the (012) SOF2 surface (space group P21/c) was studied in r2SCAN+rVV10, where its γ_surf equals 0.14 J/m^2.